According to HISS, AlGa3N2Sb2 [No. 35] has a calculated band gap of 0.00 eV. At the GGA-PBEsol level, Fr2AgBiBr2Cl4 [I4/mmm] shows a calculated band gap of 1.35 eV. At the GGA-PBEsol level, YInSc2Al2N6 [Cm] shows a calculated band gap of 1.04 eV. At the HISS level, NiAg2Si [No. 194] shows a calculated band gap of 0.00 eV. According to rev-vdW-DF2, In2SeS [Cm] has a calculated band gap of 0.84 eV. At the HSE level, MoCs2OBr5 [No. 107] shows a calculated band gap of 2.50 eV. At the HSEsol level, CrV5 [No. 65] (remark: doubtful: it relaxed to a cell whose proportions differ from the given one's by over 8%) shows a calculated band gap of 0.00 eV. According to HSE, B19 AuTi has a calculated band gap of 0.00 eV. At the HSE level, BeCdSeTe [Pmm2] (+1.5% uniaxial strain along [001], other dimensions held) shows a calculated band gap of 1.76 eV. According to v2-sregTM, HfSe3 [No. 11] ([100]–[010] shear strain: +0.75%) has a calculated band gap of 0.48 eV. Experiment gives unstrained HfSe3 (ZrSe3 type, P21/m) an optical gap of 1.02 eV (diffuse reflectance spectroscopy). According to r2SCAN+rVV10, NiCoHfSi3 [No. 160] (at 2 GPa) has a calculated band gap of 0.00 eV. According to HSE, MnHgCdMgO4 [No. 8] (remark: not the ground state) has a calculated band gap of 0.00 eV.